α-cristobalite SiO2(101) surface with 4.9 single silanols/nm², etch step (*O)3SiCl + HCl(g) → (*O)2SiCl2 + *OH (HCl breaking the Si-O back bond), lateral cell size: 1.63 nm²; transition-state theory on RPBE//r2SCAN+rVV10 (remark: r2SCAN+rVV10 missed its lab check on barriers); log10 of the rate of crossing the barrier in s⁻¹ (from the gas at 1 Torr, per free site, 25 °C): -29.2; log10 of the rate of crossing the barrier in s⁻¹ (from the gas at 1 Torr, per free site, 250 °C): -15.8; log10 of the rate of crossing the barrier in s⁻¹ (from the gas at 1 Torr, per free site, 600 °C): -8.6
Ti substituting for Si at the coincidence interface of C54 TiSi2(001) with Ru(0001), substituting on the most open Si site, one antisite atom per 0.79 nm², matched at 1:3 surface cells, rotated by 29.9°, Ru strained by 2% and 1.4%, with a the shortest axis and c the longest; r2SCAN meta-GGA (remark: not checked against measurements; an idealized interface, with no sites tried inside the Ru); segregation energy from a substitutional site in bulk TiSi2 (negative if bound): -0.23 eV
aqueous half-reaction [CeF4(H2O)4] + e⁻ ⇌ [CeF4(H2O)4]⁻; PBE0-D3(BJ)/SMD//B3LYP-D4 with 12 explicit outer waters (remark: the method's mean absolute error on like measurements is 0.19 V); standard reduction potential vs SHE: 1.01 V
rock-salt YP [Fm-3m], r2SCAN structure; r2SCAN + Boltzmann transport with a constant mean free path (remark: not checked against measurements); transverse orbital magnetoresistance Δρ/ρ (averaged over three axes, with field times mean free path at 100 T nm): 2.7 %; transverse orbital magnetoresistance Δρ/ρ (averaged over three axes, with field times mean free path at 1000 T nm): 130 %; longitudinal orbital magnetoresistance Δρ/ρ (averaged over three axes, with field times mean free path at 100 T nm): 0.24 %; longitudinal orbital magnetoresistance Δρ/ρ (averaged over three axes, with field times mean free path at 1000 T nm): 2.1 %
Rh(CO)3 on CO/Rh(111) at a precoverage of 4.0 CO/nm², periodic surface cell of 1.01 square nanometres; rev-vdW-DF2 (remark: this method missed its lab check on clean surfaces); formation energy (against Rh(s), CH4(g), H2O(g) and H2(g)): 3.50 eV; change in adsorption energy from the clean surface (positive if weaker): 0.12 eV
second transition state in the aqueous cleavage of the Si-H bond of Si(GeH3)2(OH)-H (a cluster model of SiGe) by water, 3 further explicit waters, in pure water, associative path; at this point: Si-H breaks and H transfer; ωB97M-V/SMD//B3LYP-D4; Si-H Wiberg bond order (bond to the leaving group): 0.39; intrinsic atomic orbital charge on the central Si: 1.03 e; intrinsic atomic orbital charge on the leaving H: -0.31 e
combined attack of HF and H3O⁺ on a Si(OSiH3)(OH)2-OSiH3 cluster representing SiO2 with Si–O bond rupture in aqueous medium, 1 M pre-complexed etchant, +3 explicit H2O, associative route; PBE0-D3(BJ)/SMD//B3LYP-D4 (remark: this method missed its lab check); Gibbs energy barrier at 25 °C (largest rise from the reactants or any minimum reached first): 72.6 kJ/mol; log10 of the Eyring rate per bond in s⁻¹ (25 °C, 1 mol/L of preassociated etchant): 0.1
reaction TiBr4(g) + 5/2 [AlCl3]2(g) + 7/2 H2(g) → TiAl(s) + 4 AlBrCl2(g) + 7 HCl(g); ωB97M(2) with measured sublimation enthalpies and rev-vdW-DF2's formation energy of the solid (remark: the same calculation in ωB97M-V missed its lab check); reaction enthalpy at 298 K: 9.89 eV
polar Pca2₁ phase of HfO2 with 6.25 cat.% Lu and 6.25 cat.% Nb, fully relaxed Hf28Lu2Nb2O64 supercell, one special quasi-random structure; DFT (PBEsol) (remark: not checked against measurements); mean optical permittivity: 5.24
the gas-phase ion-pair formation e⁻ + SiHBr2I → SiHBr2⁺ + I⁻ + e⁻; CCSD(T)//ωB97X-D3(BJ) (remark: not checked against measurements); thermochemical threshold energy at 0 K: 7.70 eV
the gas-phase abstraction SiH2Cl2 + CH3 → SiH2Cl + CH3Cl; ωB97M-V//ωB97X-D3(BJ) (remark: this method missed its lab check on activation energies); activation enthalpy at 298 K (from separated reactants, doublet path): 141.5 kJ/mol
amorphous Ga-Zn mixed oxide with a molar Ga-to-Zn ratio of 1:1, Ga atom (neighbours O at 1.81, 1.83, 1.86 and 1.88 Å; nearest metal Ga at 3.00 Å; 4.43 Å from the defect) at an O vacancy (charge +1; the missing O was bonded to 3 Ga; nearest metals Ga at 1.9 Å, Ga at 2.3 Å, Zn at 2.8 Å, Ga at 3.0 Å and Zn at 3.4 Å); r2SCAN meta-GGA (remark: not checked against measurements; a learned potential made the glass; this method's Ga and In couplings were 30 to 70% too small in two measured radicals; the isotropic part lacks core polarization; this form is never the stable one in HSE06); isotropic ⁶⁹Ga hyperfine coupling: 105 MHz; principal ⁶⁹Ga hyperfine value (smallest in size): 102 MHz; principal ⁶⁹Ga hyperfine value (middle in size): 102 MHz; principal ⁶⁹Ga hyperfine value (largest in size): 111 MHz
clean Cu2O(111) surface, ordered monolayer of the thiol C11H24S (R-SH → RS* + H*, R = undecyl, H* on a surface anion), Γ = 3.23 molecules nm⁻², 1/cell; BEEF-vdW on rev-vdW-DF2 geometries (remark: this kind of calculation missed its lab check; such changes were mostly too negative; a non-stoichiometric surface may be more stable; includes a rearrangement of the surface); change in work function on coating (the step in the vacuum level, with no band bending): -1.29 eV
SiO2-covered Si(001) (model #3), O atom (bonded to 2 Si at 1.63 to 1.65 Å with an angle of 132°; 3.3 Å from the defect's centre; 1.7 Å into the amorphous SiO2 from the interface) at an O vacancy (charge 0; 0.4 Å into the Si from the interface) in a stack; HSE06 hybrid DFT (remark: one small model of the interface); intrinsic-atomic-orbital (IAO) charge of O (ground state): -0.91 e
the aqueous cleavage of the Si-O bond of SiH(SiH3)2-OH (a cluster model of silicon) by H3PO4, 3 further explicit waters, etchant at 1 mol/L, direct path with no adduct; PBE0-D3(BJ)/SMD//B3LYP-D4 (remark: this method missed its lab check); Gibbs energy barrier at 25 °C (largest rise from the reactants or any minimum reached first): 56.5 kJ/mol; log10 of the Eyring rate per bond in s⁻¹ (25 °C, 1 mol/L of etchant): 2.9
tetragonal (P42/nmc) HfO2 with Ti on 6.25% of the cation sites, clamped to the polar phase's (111) plane at -3% biaxial strain, in its own lowest orientation, one quasi-random Hf30Ti2O64 cell; r2SCAN+rVV10 (remark: the tetragonal cell is distorted, and is tetragonal only on average); density: 9.986 g/cm³; effective polar phonon frequency: 211 cm-1